Crystal; Space group; System; Method; Remark; Result
As2SSe2; R-3m, rhombohedral; (0001) in-plane biaxial strain of +3%; LDA; without LO-TO splitting; highest-frequency Γ mode without LO–TO splitting 248 1/cm
Mg2ZnIn; Cmmm, orthorhombic; in the Mg2AuIn lattice; r2SCAN+rVV10; -; calculated band gap E_g 0.0 eV
PtSe; P4_2/mmc, tetragonal; in the PtS lattice; HSE06; -; calculated band gap E_g 1.4 eV
PCl3 (phosphorus trichloride); P6_3, hexagonal; pressure: 1 GPa; HSE06+D3; -; calculated band gap E_g 5.0 eV
Nb2RuAg; P4/mmm, tetragonal; in the Nb2RuNi lattice; HSE06; -; lowest zone-center optical phonon frequency (negative if imaginary) 166.7 1/cm
Li3H2F; P-3m1; -; PBEsol+D3(BJ); -; "mean high-frequency relative permittivity 3.263; directionally averaged long-wavelength refractive index 1.806; extraordinary minus ordinary refractive index -0.105"
Cd3PbS3Te; P3m1; -; HISS; -; calculated band gap E_g 1.5 eV
Ca2AuAs; Fm-3m, cubic; -; LDA; -; volume 22 Å³ per atom